crystal, symmetry, case, method, remark, result
zinc blende SiC, -, "complex of boron on the carbon site and an interstitial hydrogen atom, 3C, q = 0, C_2v", RPBE at r2SCAN's lattice, -, length of the defect's B-H bond 1.196 Å
zinc blende GaAs, "F-43m, #216", "complex of boron on the gallium site and an interstitial hydrogen atom, charge state -1, C_3v symmetry", PBEsol at r2SCAN's lattice, -, B-H bond distance at the defect in the 64-site cell with one k-point 1.226 Å
W(110) (clean surface), -, "B atom (in BH2; bonded to 2 H, and to 4 W of the surface) of the adsorbed product of the step BH3 → BH2* + H*, θ = 0.88 nm⁻²", r2SCAN+rVV10, the product may have lower forms, B–H bond length 1.24 Å; minimum adsorbate–substrate bond length d(B–W) 2.16 Å; longest B–W(surf) bond length 2.69 Å; height above the topmost non-hydrogen atom of the adsorbate-free surface 1.5 Å